formula & space group & system & method & remark & result \\
\hline
AgGa6 & P4/mmm & - & r²SCAN & - & N(E) within ~0.4 eV of E$_{F}$ 0.344 states/eV per atom \\
PdAl$_{4}$Si & I4$_{1}$/amd & neutral Si vacancy (VSi), 48-atom supercell & HSE06 & - & N(E) within ~0.4 eV of E$_{F}$ 0.233 states/eV per atom \\
HfZr$_{7}$N$_{8}$ & P$\bar{6}$m2 & - & r²SCAN & - & N(E) within ~0.4 eV of E$_{F}$ 0.259 states/eV per atom \\
Ta$_{3}$V$_{5}$Mo$_{4}$Os$_{4}$ & P$\bar{4}$3m & - & r²SCAN & - & N(E) within ~0.4 eV of E$_{F}$ 0.444 states/eV per atom; alloy formation enthalpy from the Fm$\bar{3}$m parent compounds Ta$_{2}$MoOs and V$_{2}$MoOs 43.97 meV atom⁻¹ \\
AuCu3 & I4/mmm & Cd substituting for Cu (site 1 of 2), 1 in 24 & vdW-DF3-opt1 & - & N(E) within ~0.4 eV of E$_{F}$ 0.296 states/eV per atom \\
InTe & Fm$\bar{3}$m & As dopant on an In site (AsIn), 1/27 substitution & PBEsol & - & N(E) within ~0.4 eV of E$_{F}$ 0.473 states/eV per atom \\
Cs4O5At & I4 & - & r²SCAN+D3(BJ)-ATM & - & N(E) within ~0.4 eV of E$_{F}$ 0.274 states/eV per atom \\
MoIr2Co & Cmcm & - & r²SCAN+rVV10 & doubtful: a missing or small moment may come from starting with too little spin, or none & N(E) within ~0.4 eV of E$_{F}$ 0.813 states/eV per atom \\